First-principles data

formula  space group  system  theory  remark  energy of substitution [eV]
In6PAs2Sb3  P1  Ga_In center (site 5 of 6), 1 in 12  rVV10  doubtful: it includes the strain energy of another functional's geometry  -0.2
Mo5WTa6  C2/m  vanadium atom occupying a Mo lattice site (site 3 of 3), 1 in 10  DFT-HSE06  doubtful: it includes the strain energy of another functional's geometry  0.5
ramsdellite titania  -  Se_O center (site 1 of 2), 1 in 16  DFT (LDA)  doubtful: it includes the strain energy of another functional's geometry  5.1
CdI2-type silicon(IV) sulfide  -  Te_S center, 1 in 48  r²SCAN+D3(BJ)  -  1.8
NbZrPb2O6  R3m  Au_Pb center (site 1 of 2), 1 in 8  PET-OMAD-S (machine-learned potential)  -  -0.3
ordered Mg0.375Zn0.625Se0.5Te0.5  Pm  I_Te center (site 3 of 4), 1 in 8  TM  doubtful: it includes the strain energy of another functional's geometry  1.1
ordered Cd0.8Hg0.2O  C2/m  S_O center (next to 6 Cd), 1 in 15  DFT-PBEsol  -  1.6
Mo3Mg2O8  P63mc  Na_Mg center (6-fold site), 1 in 4  DFT-r2SCAN  doubtful: this method may have relaxed the cell to another structure than the given one  2.5
hexagonal Laves phase Os2Yb  -  Sr_Yb center, 1 in 12  DFT-HSE06  doubtful: the cell isn't fully relaxed  1.3
Mo3Hf2Ge4  P21/c  Ga_Ge center (next to 1 Ge, 3 Hf and 5 Mo), 1 in 16  DFT-HSE06  doubtful: it includes the strain energy of another functional's geometry  -0.2
C2A  Ima2  Be_Al center (4-fold site), 1 in 8  DFT-PBEsol  -  3.2
SnPb4STe4  Cm  Bi_Te center (site 4 of 4), 1 in 12  r²SCAN+rVV10+SOC  -  1.3
Al3ZnSr2  Cm  Ca_Sr center (site 2 of 2), 1 in 8  SevenNet-0 (machine-learned potential)  -  -0.1
TiPtS3Se  P3m1  P substituting for S (site 3 of 3), 1 in 12  rVV10  -  1.8
InZr2Mg  P4/mmm  Sn_In center, 1 in 8  DFT-PBEsol  -  -0.5
Bi2Si3O9  P63/m  Na substituting for Bi, 1 in 4  DFT-r2SCAN  -  2.5
Zn4Hg3S7  I-4m2  Te_S center (site 2 of 4), 1 in 14  DFT-PBEsol  -  0.8
NbSe2  P63/mmc  In substituting for Nb (site 2 of 2), 1 in 12  r²SCAN+D3(BJ)  -  3.1
Hf3ZrBi2As2  P3m1  Si substituting for As (next to 6 Hf), 1 in 8  r²SCAN+SOC  doubtful: it includes the strain energy of another functional's geometry  0.7
Sn3InAu2  P-6m2  Al_Sn center (site 4 of 4), 1 in 18  DFT (LDA)  doubtful: it includes the strain energy of another functional's geometry  -0.2
Pd6Ba2BAs  R-3m  C_B center, 1 in 4  DFT-HSE06  -  1.7
Pt2YMg4  P42/mnm  In_Mg center, 1 in 32  DFT-PBEsol  -  -0.2
GaNiF6  R-3  Ge_Ga center, 1 in 4  DFT-PBEsol  -  -1.0
CdSiP2  I-42d  Ti substituting for Cd, 1 in 10  DFT-HSE06  -  -0.5
B19 PdTi  -  Nb_Ti center, 1 in 16  r²SCAN+SOC  doubtful: it includes the strain energy of another functional's geometry  0.6
φ-In2Ag  I4/mcm  Ir_Ag center, 1 in 8  DFT-PBEsol  -  -0.3
CuPd7As2  I4/mmm  Pb_As center, 1 in 6  r²SCAN+SOC  doubtful: it includes the strain energy of another functional's geometry  1.0
Pt3Mo7W2  Pm  Hf_Mo center (site 3 of 4), 1 in 14  DFT-r2SCAN  -  -0.5
AlTa2C MAX phase  P63/mmc  Sb_Ta center, 1 in 16  DFT-r2SCAN  -  5.3
InBa2SbSe5  P21  S_Se center (next to 1 In and 2 Sb), 1 in 20  BEEF-vdW  doubtful: it includes the strain energy of another functional's geometry  -0.2
InIr2Sr2Si  P4mm  Ba_Sr center (9-fold site), 1 in 8  DFT-HSE06  -  0.2
Ga2CoMn  I4/mmm  Al_Ga center, 1 in 16  PET-OMat-S (machine-learned potential)  -  -0.4